Calculated properties

Ca3Mg2Li2P4 (P-3m1) by r2SCAN -> absorption edge at α = 10 μm⁻¹ 2.690 eV, 589 nm reflectivity 27.00 %, n at 589 nm 3.163, extinction coefficient at 589 nm 0.000, n at 193 nm 1.511, extinction coefficient at 193 nm 2.260
CuAu-type copper indium sulfide by r2SCANh -> absorption edge at α = 10 μm⁻¹ 2.371 eV, 589 nm reflectivity 23.16 %, n at 589 nm 2.808, extinction coefficient at 589 nm 0.340, n at 193 nm 2.533, extinction coefficient at 193 nm 1.471 [observed: CuInS2 (chalcopyrite, I-42d): refractive index = 2.6]
MgLi2SiS4 (P1) by PBEsol -> absorption edge at α = 10 μm⁻¹ 3.766 eV, 589 nm reflectivity 16.68 %, n at 589 nm 2.381, extinction coefficient at 589 nm 0.000, n at 193 nm 2.426, extinction coefficient at 193 nm 1.596
SrAu2GeO4 (I222) by PBEsol -> absorption edge at α = 10 μm⁻¹ 2.173 eV, 589 nm reflectivity 24.31 %, n at 589 nm 2.875, extinction coefficient at 589 nm 0.420, n at 193 nm 2.000, extinction coefficient at 193 nm 1.122
orthorhombic zinc silicon nitride (Pna2_1), +5.4% shear strain between [100] and [010] by PBEsol -> absorption edge at α = 10 μm⁻¹ 4.746 eV, 589 nm reflectivity 16.57 %, n at 589 nm 2.373, extinction coefficient at 589 nm 0.000, n at 193 nm 2.841, extinction coefficient at 193 nm 1.308 [observed: ZnSiN2 (Pna21): refractive index = 2.18 (film, at 676.4 nm, in the basal plane, TM guided mode, assumed to be n_y)]
Mg4ZnHgAs4 (P3m1), -3% uniaxial strain along [0001] by TPSS -> absorption edge at α = 10 μm⁻¹ 1.408 eV, 589 nm reflectivity 43.44 %, n at 589 nm 4.402, extinction coefficient at 589 nm 1.396, n at 193 nm 0.918, extinction coefficient at 193 nm 2.408
BaZn2As2 (P-3m1), +2% biaxial strain in the (0001) plane, other dimensions held by TPSSh -> absorption edge at α = 10 μm⁻¹ 1.927 eV, 589 nm reflectivity 39.53 %, n at 589 nm 4.249, extinction coefficient at 589 nm 0.747, n at 193 nm 1.358, extinction coefficient at 193 nm 2.378
rhombohedral LAO, +1.5% shear strain between [0001] and [11-20] by PBEsol -> absorption edge at α = 10 μm⁻¹ 4.874 eV, 589 nm reflectivity 14.88 %, n at 589 nm 2.256, extinction coefficient at 589 nm 0.000, n at 193 nm 2.432, extinction coefficient at 193 nm 0.668 [observed: unstrained LaAlO3 (R-3c): refractive index = 2 (single crystal, at 611 nm)]
silver hexachlororhenate (Fm-3m) by evGW@r2SCAN -> absorption edge at α = 10 μm⁻¹ 4.763 eV, 589 nm reflectivity 11.38 %, n at 589 nm 2.018, extinction coefficient at 589 nm 0.000, n at 193 nm 1.956, extinction coefficient at 193 nm 0.370
Bi2SeO6 (Ccce) by TASK -> absorption edge at α = 10 μm⁻¹ 4.423 eV, 589 nm reflectivity 13.80 %, n at 589 nm 2.182, extinction coefficient at 589 nm 0.000, n at 193 nm 2.367, extinction coefficient at 193 nm 1.424
Pb2ZnGe2O7 (P-421m), at 6 GPa by PBEsol -> absorption edge at α = 10 μm⁻¹ 3.590 eV, 589 nm reflectivity 15.80 %, n at 589 nm 2.319, extinction coefficient at 589 nm 0.003, n at 193 nm 2.121, extinction coefficient at 193 nm 1.137
AgGaOS (P2_1/c) by GAM -> absorption edge at α = 10 μm⁻¹ 2.917 eV, 589 nm reflectivity 17.63 %, n at 589 nm 2.427, extinction coefficient at 589 nm 0.201, n at 193 nm 1.823, extinction coefficient at 193 nm 1.447